a Si₂Ge≡Ge• centre near the SiO$_2$/relaxed Si$_{0.25}$Ge$_{0.75}$(001) interface (0.9 Å into the Si0.25Ge0.75 from interface 1, total charge 0, reaction: Ge• + HF → Ge-F + H) was studied in HISS (remark: one path at one site in one model; the released atom ends up bonded, not free; an end point may not be fully relaxed; not checked against measurements), where its forward barrier height equals 1.52 eV.
a regular Si-N bond near the nitrided SiO$_2$/4H-SiC interface on the polar faces (1.2 Å into the 4H-SiC from interface 2, the C face, (000-1), of 4H-SiC against nitrided SiO2, total charge 0, reaction: among the atoms of Si-N + H2O, a step that breaks O-H and forms N-H and Si-O) was studied in RPBE (remark: one path at one site in one model; a more direct path may be much lower; not checked against measurements), where its forward barrier height equals 0.38 eV and its E$_a$,rev equals 0.20 eV.
Within HSE06 hybrid DFT, a Si dangling bond (backed by two Si and one O) near the interface of HfO2/SiO2 on Si(001) (model 2) (0.5 Å into the Si from interface 4, the lower (001) face of Si against SiO2, total charge 0, reaction: Si-H → H in one of that atom's back bonds) (remark: one path at one site in one model; this method missed its lab check) is found to have a forward barrier height of 2.04 eV, an E$_a$,rev of 0.11 eV and an energy difference between final and initial states, E$_f$ − E$_i$ of 1.93 eV.